Simulation summary

crystal, symmetry, theory, result
V6GaN, R-3, EV93, density of states N(E) averaged over approximately EF ± 0.4 eV 0.939 states/eV per atom
CaZnO2, Pmmn, WC, electron effective mass m* 0.31 m_e